Calculated properties

With PBEsol on HSE06 geometries, we obtain for an N vacancy (charge 0; spin moment 1 μB; 1.0 Å into the amorphous Si4O5N2 from the interface; nearest its centre are O at 0.4 Å, Si at 1.7 Å and Si at 2.0 Å) in a stack of Si$_4$O$_5$N$_2$ on (001) silicon (remark: atoms' shifts narrowly missed their lab check; one small model of the interface; atoms move off their sites) an initial-state O 1s binding-energy shift caused by the defect (one atom 2.8 Å from the defect's centre) of 0.07 eV, an initial-state N 1s binding-energy shift caused by the defect (one atom 2.9 Å from the defect's centre) of -0.03 eV, an initial-state O 1s binding-energy shift caused by the defect (one atom 3.0 Å from the defect's centre) of 0.14 eV, an initial-state N 1s binding-energy shift caused by the defect (one atom 3.0 Å from the defect's centre) of 0.10 eV, an initial-state O 1s binding-energy shift caused by the defect (one atom 3.2 Å from the defect's centre) of 0.08 eV and an initial-state Si 2p binding-energy shift caused by the defect (one atom 3.3 Å from the defect's centre) of 0.06 eV. Calculations on an O vacancy (2.0 Å into the monoclinic HfO2(010) from the electrode's outer plane; nearest its centre are O at 0.1 Å, Hf at 1.9 Å and Ti at 2.0 Å) in a stack of TiN(001)/m-HfO$_2$(010)/TiN(001) stack with 3.7 extra O atoms per nm² with PBEsol on r2SCAN geometries (remark: atoms' shifts narrowly missed their lab check; one small model of the interface; includes a wider rearrangement of the stack; atoms move off their sites; the defect has rebonded away from its first site) yield an initial-state O 1s binding-energy shift caused by the defect (one atom 0.1 Å from the defect's centre) of -0.16 eV, an initial-state Hf 4f binding-energy shift caused by the defect (one atom 1.9 Å from the defect's centre) of 0.00 eV, an initial-state Ti 2p binding-energy shift caused by the defect (one atom 2.0 Å from the defect's centre) of -0.23 eV, an initial-state Hf 4f binding-energy shift caused by the defect (one atom 2.0 Å from the defect's centre) of -0.30 eV, an initial-state O 1s binding-energy shift caused by the defect (one atom 2.6 Å from the defect's centre) of 0.20 eV and an initial-state N 1s binding-energy shift caused by the defect (one atom 2.7 Å from the defect's centre) of 0.19 eV. With PBEsol on HSE06 geometries, we obtain for a Ge dangling bond (backed by two Si and one Ge) (charge -1; 0.3 Å into the Si0.5Ge0.5 from the interface; nearest its centre are Ge at 0.0 Å, Si at 2.4 Å and Si at 2.5 Å) in a stack of SiO$_2$ on the (001) surface of relaxed Si$_{0.5}$Ge$_{0.5}$ (remark: atoms' shifts narrowly missed their lab check; one small model of the interface; the alloy is an ordered stand-in) an initial-state O 1s binding-energy shift caused by the defect (one atom 3.4 Å from the defect's centre) of -0.61 eV, an initial-state O 1s binding-energy shift caused by the defect (one atom 3.5 Å from the defect's centre) of -0.60 eV, an initial-state Ge 2p binding-energy shift caused by the defect (one atom 3.7 Å from the defect's centre) of -0.34 eV, an initial-state O 1s binding-energy shift caused by the defect (one atom 3.7 Å from the defect's centre) of -0.29 eV, an initial-state O 1s binding-energy shift caused by the defect (one atom 3.8 Å from the defect's centre) of -0.30 eV and an initial-state Si 2p binding-energy shift caused by the defect (one atom 3.8 Å from the defect's centre) of -0.33 eV. Calculations on an O vacancy (charge -1; spin moment 1 μB; 1.7 Å into the amorphous SiO2 from the interface at the C face (000-1) of 4H-SiC; nearest its centre are Si at 1.8 Å, O at 2.0 Å and O at 2.5 Å) in a stack of SiO$_2$ on polar 4H-SiC surfaces with PBEsol on HSE06 geometries (remark: atoms' shifts narrowly missed their lab check; one small model of the interface) yield an initial-state O 1s binding-energy shift caused by the defect (one atom 3.0 Å from the defect's centre) of -0.44 eV, an initial-state C 1s binding-energy shift caused by the defect (one atom 3.0 Å from the defect's centre) of -0.16 eV, an initial-state Si 2p binding-energy shift caused by the defect (one atom 3.0 Å from the defect's centre) of -0.24 eV, an initial-state O 1s binding-energy shift caused by the defect (one atom 3.2 Å from the defect's centre) of -0.58 eV, an initial-state C 1s binding-energy shift caused by the defect (one atom 3.3 Å from the defect's centre) of -0.44 eV and an initial-state Si 2p binding-energy shift caused by the defect (one atom 3.4 Å from the defect's centre) of -0.58 eV. With PBEsol on HSE06 geometries, we obtain for Sn on In's site with added H (charge +2; 7.1 Å into the amorphous In3GaZn2O8 from the interface; nearest its centre are O at 1.1 Å, H at 1.5 Å and Sn at 1.5 Å) in a stack of amorphous Al$_2$O$_3$ film on amorphous In$_3$GaZn$_2$O$_8$ (remark: atoms' shifts narrowly missed their lab check; one small model of the interface) an initial-state O 1s binding-energy shift caused by the defect (one atom 1.1 Å from the defect's centre) of 0.94 eV, an initial-state O 1s binding-energy shift caused by the defect (one atom 2.2 Å from the defect's centre) of 0.66 eV, an initial-state O 1s binding-energy shift caused by the defect (one atom 2.4 Å from the defect's centre) of 1.57 eV, an initial-state O 1s binding-energy shift caused by the defect (one atom 2.5 Å from the defect's centre) of 0.62 eV, an initial-state O 1s binding-energy shift caused by the defect (one atom 2.7 Å from the defect's centre) of 0.77 eV and an initial-state In 3d binding-energy shift caused by the defect (one atom 2.7 Å from the defect's centre, the lower in value of 2 sorts there) of 0.65 eV. Calculations on an O vacancy (charge +1; spin moment 1 μB; 4.8 Å into the amorphous Al2O3 from the interface at the Ga face (0001) of Al0.25Ga0.75N; nearest its centre are O at 1.5 Å, Al at 1.6 Å and Al at 1.9 Å) in a stack of Al$_2$O$_3$ on (0001)-oriented Al$_{0.25}$Ga$_{0.75}$N with PBEsol on HSE06 geometries (remark: atoms' shifts narrowly missed their lab check; one small model of the interface; the glass has partly ordered; atoms move off their sites) yield an initial-state O 1s binding-energy shift caused by the defect (one atom 1.5 Å from the defect's centre) of 0.97 eV, an initial-state Al 2p binding-energy shift caused by the defect (one atom 1.6 Å from the defect's centre) of 0.87 eV, an initial-state Al 2p binding-energy shift caused by the defect (one atom 1.9 Å from the defect's centre) of 0.58 eV, an initial-state Al 2p binding-energy shift caused by the defect (one atom 2.1 Å from the defect's centre) of -0.51 eV, an initial-state O 1s binding-energy shift caused by the defect (one atom 2.5 Å from the defect's centre) of 0.35 eV and an initial-state O 1s binding-energy shift caused by the defect (mean over 2 atoms 2.8 Å from the defect's centre, the lower in value of 2 sorts there) of 0.42 eV. With PBEsol on HSE06 geometries, we obtain for an O vacancy (charge +2; 4.4 Å into the amorphous SiO2 from the interface; nearest its centre are O at 1.7 Å, Si at 2.1 Å and O at 2.7 Å) in a stack of model 2 of an amorphous SiO$_2$ film on amorphous InGaZnO$_4$ (remark: atoms' shifts narrowly missed their lab check; one small model of the interface; not converged with the cell's size) an initial-state O 1s binding-energy shift caused by the defect (one atom 3.6 Å from the defect's centre) of 0.40 eV, an initial-state Si 2p binding-energy shift caused by the defect (one atom 3.8 Å from the defect's centre) of 0.80 eV, an initial-state O 1s binding-energy shift caused by the defect (one atom 3.9 Å from the defect's centre) of 3.25 eV, an initial-state O 1s binding-energy shift caused by the defect (one atom 4.0 Å from the defect's centre) of 1.42 eV and an initial-state Si 2p binding-energy shift caused by the defect (one atom 4.0 Å from the defect's centre) of 1.55 eV. With PBEsol on HSE06 geometries, we obtain for an O vacancy (charge 0; 0.5 Å into the amorphous Al2O3 from the interface; nearest its centre are Al at 1.6 Å, Hf at 1.8 Å and O at 2.2 Å) in a stack of amorphous HfO$_2$ film on amorphous Al$_2$O$_3$ (remark: atoms' shifts narrowly missed their lab check; one small model of the interface) an initial-state O 1s binding-energy shift caused by the defect (one atom 2.9 Å from the defect's centre) of -0.03 eV, an initial-state O 1s binding-energy shift caused by the defect (one atom 3.0 Å from the defect's centre) of -0.24 eV, an initial-state O 1s binding-energy shift caused by the defect (one atom 3.1 Å from the defect's centre) of -0.16 eV, an initial-state O 1s binding-energy shift caused by the defect (one atom 3.2 Å from the defect's centre, the lower in value of 2 sorts there) of -0.06 eV, an initial-state O 1s binding-energy shift caused by the defect (one atom 3.2 Å from the defect's centre, the higher in value of 2 sorts there) of 0.11 eV and an initial-state O 1s binding-energy shift caused by the defect (one atom 3.3 Å from the defect's centre) of -0.33 eV. Calculations on a Ga vacancy with added 2 H (charge -1; 2.4 Å into the amorphous InGa3Zn2O8 from the interface; nearest its centre are H at 1.2 Å, H at 1.3 Å and O at 1.6 Å) in a stack of amorphous Al$_2$O$_3$ film on amorphous InGa$_3$Zn$_2$O$_8$ with PBEsol on HSE06 geometries (remark: atoms' shifts narrowly missed their lab check; one small model of the interface; includes a wider rearrangement of the stack) yield an initial-state O 1s binding-energy shift caused by the defect (one atom 4.3 Å from the defect's centre) of 0.00 eV. With PBEsol on r2SCAN geometries, we obtain for an O vacancy (3.8 Å into the amorphous HfO2 from the electrode's outer plane; nearest its centre are O at 1.8 Å, O at 1.9 Å and O at 2.0 Å) in a stack of a-HfO$_2$ between two TaN(001) contacts (4.8 extra O/nm²) (remark: atoms' shifts narrowly missed their lab check; one small model of the interface; the stack has a lower, rebuilt form) an initial-state O 1s binding-energy shift caused by the defect (one atom 1.8 Å from the defect's centre) of 0.51 eV, an initial-state O 1s binding-energy shift caused by the defect (one atom 1.9 Å from the defect's centre) of 0.42 eV, an initial-state O 1s binding-energy shift caused by the defect (one atom 2.0 Å from the defect's centre) of 0.38 eV, an initial-state Hf 4f binding-energy shift caused by the defect (mean over 2 atoms 2.0 Å from the defect's centre) of 0.17 eV, an initial-state Hf 4f binding-energy shift caused by the defect (one atom 2.2 Å from the defect's centre) of 0.04 eV and an initial-state O 1s binding-energy shift caused by the defect (one atom 2.5 Å from the defect's centre) of 0.31 eV. Calculations on interstitial H (charge +1; 4.2 Å into the amorphous Al2O3 from the interface; nearest its centre are H at 0.0 Å, O at 1.0 Å and O at 2.2 Å) in a stack of a-Al$_2$O$_3$/bixbyite In$_2$O$_3$(001) with PBEsol on HSE06 geometries (remark: atoms' shifts narrowly missed their lab check; one small model of the interface; includes a wider rearrangement of the stack) yield an initial-state O 1s binding-energy shift caused by the defect (one atom 1.0 Å from the defect's centre) of 1.82 eV, an initial-state O 1s binding-energy shift caused by the defect (one atom 2.2 Å from the defect's centre) of 0.85 eV, an initial-state Al 2p binding-energy shift caused by the defect (one atom 2.3 Å from the defect's centre) of 0.35 eV, an initial-state Al 2p binding-energy shift caused by the defect (one atom 2.4 Å from the defect's centre, the lower in value of 2 sorts there) of -0.40 eV, an initial-state Al 2p binding-energy shift caused by the defect (one atom 2.4 Å from the defect's centre, the higher in value of 2 sorts there) of 0.51 eV and an initial-state O 1s binding-energy shift caused by the defect (one atom 2.4 Å from the defect's centre, the lower in value of 2 sorts there) of 0.35 eV. With PBEsol on HSE06 geometries, we obtain for an O vacancy with added 2 H (charge 0; 0.3 Å into the amorphous SiO2 from the interface; nearest its centre are O at 1.8 Å, H at 2.0 Å and O at 2.2 Å) in a stack of monoclinic-phase (001) HfO$_2$ on top of a-SiO$_2$ (remark: atoms' shifts narrowly missed their lab check; one small model of the interface; atoms move off their sites) an initial-state O 1s binding-energy shift caused by the defect (one atom 4.1 Å from the defect's centre, the lower in value of 2 sorts there) of -0.05 eV, an initial-state O 1s binding-energy shift caused by the defect (one atom 4.1 Å from the defect's centre, the higher in value of 2 sorts there) of 0.17 eV, an initial-state O 1s binding-energy shift caused by the defect (one atom 4.2 Å from the defect's centre) of -0.02 eV, an initial-state O 1s binding-energy shift caused by the defect (one atom 4.4 Å from the defect's centre) of -0.33 eV, an initial-state O 1s binding-energy shift caused by the defect (one atom 4.6 Å from the defect's centre) of 0.03 eV and an initial-state O 1s binding-energy shift caused by the defect (one atom 4.9 Å from the defect's centre) of 0.06 eV. Calculations on an O vacancy with added N (charge -1; 2.6 Å into the amorphous Al2O3 from the interface; nearest its centre are N at 0.0 Å, Al at 1.8 Å and Al at 1.9 Å) in a stack of amorphous Al$_2$O$_3$ film on amorphous InGaZnO$_4$ with PBEsol on HSE06 geometries (remark: atoms' shifts narrowly missed their lab check; one small model of the interface; includes a wider rearrangement of the stack) yield an initial-state O 1s binding-energy shift caused by the defect (one atom 2.8 Å from the defect's centre, the lower in value of 2 sorts there) of -0.44 eV, an initial-state O 1s binding-energy shift caused by the defect (one atom 2.8 Å from the defect's centre, the higher in value of 2 sorts there) of 0.11 eV, an initial-state O 1s binding-energy shift caused by the defect (one atom 3.0 Å from the defect's centre, the lower in value of 2 sorts there) of 0.02 eV, an initial-state O 1s binding-energy shift caused by the defect (one atom 3.0 Å from the defect's centre, the higher in value of 2 sorts there) of 0.25 eV, an initial-state O 1s binding-energy shift caused by the defect (one atom 3.1 Å from the defect's centre) of -0.36 eV and an initial-state O 1s binding-energy shift caused by the defect (mean over 2 atoms 3.2 Å from the defect's centre, the lower in value of 2 sorts there) of 0.10 eV. With PBEsol on HSE06 geometries, we obtain for Al on Ga's site with added H (charge +1; 6.1 Å into the amorphous InGaZnO4 from the interface; nearest its centre are Al at 1.2 Å, H at 1.2 Å and O at 1.4 Å) in a stack of amorphous HfO$_2$ film on amorphous InGaZnO$_4$ (remark: atoms' shifts narrowly missed their lab check; one small model of the interface) an initial-state O 1s binding-energy shift caused by the defect (one atom 1.4 Å from the defect's centre) of 0.31 eV, an initial-state O 1s binding-energy shift caused by the defect (one atom 2.0 Å from the defect's centre) of 0.11 eV, an initial-state O 1s binding-energy shift caused by the defect (one atom 2.1 Å from the defect's centre, the lower in value of 2 sorts there) of -0.09 eV, an initial-state O 1s binding-energy shift caused by the defect (one atom 2.1 Å from the defect's centre, the higher in value of 2 sorts there) of 1.63 eV, an initial-state O 1s binding-energy shift caused by the defect (one atom 2.9 Å from the defect's centre) of 0.13 eV and an initial-state Ga 2p binding-energy shift caused by the defect (one atom 2.9 Å from the defect's centre) of 0.28 eV. Calculations on an O dangling bond (backed by one Si) with F in place of the O (charge 0; 5.4 Å into the amorphous SiO2 from the interface; nearest its centre are F at 0.0 Å, Si at 1.6 Å and O at 2.5 Å) in a stack of SiO$_2$ film on the Si(001) substrate in model 3 with PBEsol on HSE06 geometries (remark: atoms' shifts narrowly missed their lab check; one small model of the interface) yield an initial-state O 1s binding-energy shift caused by the defect (one atom 3.8 Å from the defect's centre) of 0.03 eV, an initial-state O 1s binding-energy shift caused by the defect (one atom 4.0 Å from the defect's centre) of 0.08 eV and an initial-state O 1s binding-energy shift caused by the defect (one atom 4.2 Å from the defect's centre) of -0.10 eV. Calculations on interstitial H (charge -1; 1.5 Å into the amorphous Al2O3 from the interface; nearest its centre are H at 0.0 Å, Al at 1.7 Å and Al at 1.9 Å) in a stack of amorphous Al$_2$O$_3$ film on amorphous SiO$_2$ with PBEsol on HSE06 geometries (remark: atoms' shifts narrowly missed their lab check; one small model of the interface) yield an initial-state O 1s binding-energy shift caused by the defect (one atom 2.7 Å from the defect's centre, the 3rd highest in value of 3 sorts there) of -0.79 eV, an initial-state O 1s binding-energy shift caused by the defect (one atom 2.7 Å from the defect's centre, the 2nd highest in value of 3 sorts there) of -0.57 eV, an initial-state O 1s binding-energy shift caused by the defect (one atom 2.7 Å from the defect's centre, the highest in value of 3 sorts there) of -0.35 eV, an initial-state Al 2p binding-energy shift caused by the defect (one atom 2.7 Å from the defect's centre) of -0.60 eV, an initial-state O 1s binding-energy shift caused by the defect (one atom 2.8 Å from the defect's centre) of -0.52 eV and an initial-state Al 2p binding-energy shift caused by the defect (one atom 3.0 Å from the defect's centre) of -0.19 eV.